| Compound | System | Functional | Remark | Result |
|---|---|---|---|---|
| O-deficient site (V_O) with added N close to the a-HfO2/a-SiO2 interface | 1.2 Å into the amorphous HfO2 from interface 1 | HSE06 hybrid DFT | one site in one model | net spin moment (charge state +2) 1 μB; length of the N atom's shortest bond, to O (charge state +2) 1.303 Å; intrinsic atomic orbital (IAO) charge of the N atom (charge state +2) -0.33 e; largest Hirshfeld spin of one atom, on N (charge state +2) 0.57 μB |
| N on O's site near the interface of amorphous Al2O3 on amorphous InGaZnO4 | 1.4 Å into the amorphous Al2O3 from interface 2, at a site bonded to 3 Al | HSE06 hybrid DFT | one site in one model | net spin moment (charge state +5) 0.00 μB; length of the N atom's shortest bond, to O (charge state +5) 1.188 Å; intrinsic atomic orbital (IAO) charge of the N atom (charge state +5) 0.39 e |
| an O vacancy with added 2 Cl near the interface of SiO2 on Si(001) (model 2) | 0.8 Å into the Si from interface 1 | HSE06 hybrid DFT | one site in one model | net spin moment (charge state +2) 0.00 μB |
| Ge dangling bond (backed by three Si) with added F near the interface of SiO2 on relaxed Si0.75Ge0.25(001) | 0.6 Å into the Si0.75Ge0.25 from interface 2 | HSE06 hybrid DFT | one site in one model | net spin moment (charge state 0) 0.00 μB; length of the F atom's shortest bond, to Ge (charge state 0) 1.751 Å; intrinsic atomic orbital (IAO) charge of the F atom (charge state 0) -0.53 e |
| O replacing a dangling-bond N atom whose back-bonds go to two Si and one Al, near an interface of Si3N4 on polar Al0.25Ga0.75N | 1.1 Å into the amorphous Si3N4 from interface 1, the metal face, (0001), of Al0.25Ga0.75N against Si3N4 | HSE06 hybrid DFT | one site in one model | net spin moment (charge state 0) 0.00 μB; length of the O atom's shortest bond, to Si (charge state 0) 1.783 Å; intrinsic atomic orbital (IAO) charge of the O atom (charge state 0) -0.82 e |
| O vacancy with added 2 H near the interface of SiO2 on the polar faces of 4H-SiC | 0.7 Å into the amorphous SiO2 from interface 2, the C face, (000-1), of 4H-SiC against SiO2 | HSE06 hybrid DFT | one site in one model; the passivant doesn't stay bonded at the defect; its depth differs with its charge | net spin moment (charge state +2) 0.00 μB |
| Ga substituting for Hf near the a-HfO2/a-InGaZn4O7 interface | 1.2 Å into the amorphous HfO2 from interface 2, at a site bonded to 6 O | HSE06 hybrid DFT | one site in one model | net spin moment (charge state -1) 0.00 μB; length of the Ga atom's shortest bond, to O (charge state -1) 1.850 Å; intrinsic atomic orbital (IAO) charge of the Ga atom (charge state -1) 0.98 e |
| As vacancy near the Al2O3/cation-terminated In0.5Ga0.5As(001) interface | 7.9 Å into the In0.5Ga0.5As from interface 1, the upper cation-terminated (001) face of In0.5Ga0.5As against Al2O3, at a site bonded to 2 Ga + 2 In | HSE06 hybrid DFT | one site in one model | net spin moment (charge state +1) 0.00 μB; shortest distance across the vacancy, In-In (charge state +1) 3.07 Å |
| system of one O2 molecule and an unsupported graphene layer with a benzene-like C6 unit cut out and each of the 6 rim atoms functionalized with one H | in its physisorption well | HSE06-D3(BJ) on r2SCAN+rVV10 geometries | - | net spin moment 2 μB |
| C on O's site with added H near the interface of amorphous Al2O3 on amorphous InGaZn4O7 | 0.3 Å into the amorphous Al2O3 from interface 1 | HSE06 hybrid DFT | one site in one model | net spin moment (charge state +3) 0.00 μB |
| Sb replacing the dangling-bond Ge (backed by two Ge and one O) near GeO2 on Ge(001) | 0.8 Å into the Ge from interface 1 | HSE06 hybrid DFT | one site in one model | net spin moment (charge state 0) 0.00 μB; length of the Sb atom's shortest bond, to O (charge state 0) 1.940 Å; intrinsic atomic orbital (IAO) charge of the Sb atom (charge state 0) 0.82 e |
| Ga dangling bond (backed by three N) with the Ga replaced by Si, near the interface of SiO2 on the polar faces of Al0.25Ga0.75N | 0.5 Å into the Al0.25Ga0.75N from interface 1, the metal face, (0001), of Al0.25Ga0.75N against SiO2 | HSE06 hybrid DFT | one site in one model | net spin moment (charge state +2) 0.00 μB; length of the Si atom's shortest bond, to N (charge state +2) 1.706 Å; intrinsic atomic orbital (IAO) charge of the Si atom (charge state +2) 1.50 e |